First-principles data

Interstitial H in TiNbB4 (Pmmm) was studied in LDA, where its binding energy of an extra hydrogen atom to the host lattice equals -1.54 eV, its relaxation volume of one H interstitial equals 2.2 Å³ and its difference in total cell magnetic moment (with minus without one interstitial H atom) equals 0.00 Bohr magnetons.
Within r2SCAN, a (111) slab of B6Fe22Ga (Fm-3m, No. 225) is found to have a workfunction of 4.1 eV.
Within r2SCAN, Mn2FeNi4Cd4 (P4/mmm) is found to have a cell volume per atom of 16 A^3/atom.
Within r²SCAN+rVV10, Se12SnTh4Y2 (C2/m, No. 12) is found to have a cell volume per atom of 32 A^3/atom.